formula; symmetry; system; theory; Zn Bader charge q (ground state) [e]; Bader charge difference Δq of Zn (defective minus pristine crystal) [e]
InGaZnO4; P2/m; Ti on Ga's site, Ga and Zn ordered in rows, charge +1, atom: Zn with 5 O at 1.95 to 2.46 Å, 3.3 Å from the defect; DFT-r2SCAN; 1.32; -0.01